With hybrid DFT (HSE06), we obtain for Ti on Al's site next to Zn on Al's site in wurtzite AlN in P63mc (in its lowest form at each charge) (remark: not checked against measurements) an ε(+1/0) − E_VBM at ΔV/V = -1.5% (hydrostatic) of 0.383 eV, an ε(+1/0) − E_VBM at ΔV/V = +1.5% (hydrostatic) of 0.400 eV, a defect level E(+1/0) − E_v, (001) biaxial strain of -2% of 0.440 eV, a defect level E(+1/0) − E_v, (001) biaxial strain of +2% of 0.316 eV, a thermodynamic transition level (+1/0) relative to the valence band maximum, uniaxial stress along [100] giving -1% strain, energetically preferred orientation of 0.406 eV and a thermodynamic transition level (+1/0) relative to the valence band maximum, uniaxial stress along [100] giving +1% strain, energetically preferred orientation of 0.378 eV.

Calculations on Ge on La's site next to N on O's site in hexagonal La2O3 in P-3m1 (in its lowest form at each charge) with hybrid DFT (HSE06) (remark: the supercell may bias an open shell's anisotropy; not checked against measurements) yield an ε(+3/+2) − E_VBM at ΔV/V = -1.5% (hydrostatic) of 1.688 eV, an ε(+3/+2) − E_VBM at ΔV/V = +1.5% (hydrostatic) of 1.820 eV, a defect level E(+3/+2) − E_v, (001) biaxial strain of -2% of 1.591 eV, a defect level E(+3/+2) − E_v, (001) biaxial strain of +2% of 1.805 eV, a thermodynamic transition level (+3/+2) relative to the valence band maximum, uniaxial stress along [100] giving -1% strain, energetically preferred orientation of 1.709 eV and a thermodynamic transition level (+3/+2) relative to the valence band maximum, uniaxial stress along [100] giving +1% strain, energetically preferred orientation of 1.743 eV.

Calculations on Sr on Hf's site next to Ta on Hf's site in monoclinic HfO2 in P21/c (in its lowest form at each charge) with hybrid DFT (HSE06) (remark: the supercell may bias an open shell's anisotropy; its two charges lie on unlike sites or axes; not checked against measurements) yield an ε(0/-1) − E_VBM at ΔV/V = -1.5% (hydrostatic) of 0.938 eV, an ε(0/-1) − E_VBM at ΔV/V = +1.5% (hydrostatic) of 0.952 eV, a defect level E(0/-1) − E_v, (001) biaxial strain of -2% of 1.049 eV, a defect level E(0/-1) − E_v, (001) biaxial strain of +2% of 0.836 eV, a defect level E(0/-1) − E_v, uniaxially stressed along [100] to -1% strain of 1.005 eV and a defect level E(0/-1) − E_v, uniaxially stressed along [100] to +1% strain of 0.856 eV.

With hybrid DFT (HSE06), we obtain for a magnesium–titanium defect pair (Mg_Si–Ti_Si) in beta-Si₃N₄ (most favourable atomic arrangement for each defect charge) (remark: the supercell may bias an open shell's anisotropy; its two charges lie on unlike sites or axes; not checked against measurements) an ε(0/-1) − E_VBM at ΔV/V = -1.5% (hydrostatic) of 1.180 eV, an ε(0/-1) − E_VBM at ΔV/V = +1.5% (hydrostatic) of 1.013 eV, a defect level E(0/-1) − E_v, (001) biaxial strain of -2% of 0.854 eV, a defect level E(0/-1) − E_v, (001) biaxial strain of +2% of 1.381 eV, a thermodynamic transition level (0/-1) relative to the valence band maximum, uniaxial stress along [100] giving -1% strain, energetically preferred orientation of 1.091 eV and a thermodynamic transition level (0/-1) relative to the valence band maximum, uniaxial stress along [100] giving +1% strain, energetically preferred orientation of 1.204 eV.

With hybrid DFT (HSE06), we obtain for a boron–phosphorus defect pair (B_Si–P_Si) in zircon-type HfSiO₄ (most favourable atomic arrangement for each defect charge) (remark: the supercell may bias an open shell's anisotropy; not checked against measurements) an ε(+1/0) − E_VBM at ΔV/V = -1.5% (hydrostatic) of 0.916 eV, an ε(+1/0) − E_VBM at ΔV/V = +1.5% (hydrostatic) of 0.971 eV, a defect level E(+1/0) − E_v, (001) biaxial strain of -2% of 0.855 eV, a defect level E(+1/0) − E_v, (001) biaxial strain of +2% of 1.017 eV, a thermodynamic transition level (+1/0) relative to the valence band maximum, uniaxial stress along [100] giving -1% strain, energetically preferred orientation of 0.954 eV and a thermodynamic transition level (+1/0) relative to the valence band maximum, uniaxial stress along [100] giving +1% strain, energetically preferred orientation of 0.994 eV.

Calculations on N on O's site next to interstitial Na in alpha-quartz SiO2 in P3221 (in its lowest form at each charge) with hybrid DFT (HSE06) (remark: the supercell may bias an open shell's anisotropy; not checked against measurements) yield an ε(+1/0) − E_VBM at ΔV/V = -1.5% (hydrostatic) of 2.549 eV, an ε(+1/0) − E_VBM at ΔV/V = +1.5% (hydrostatic) of 2.513 eV, a defect level E(+1/0) − E_v, (001) biaxial strain of -2% of 2.586 eV, a defect level E(+1/0) − E_v, (001) biaxial strain of +2% of 2.454 eV, a thermodynamic transition level (+1/0) relative to the valence band maximum, uniaxial stress along [100] giving -1% strain, energetically preferred orientation of 2.542 eV and a thermodynamic transition level (+1/0) relative to the valence band maximum, uniaxial stress along [100] giving +1% strain, energetically preferred orientation of 2.506 eV.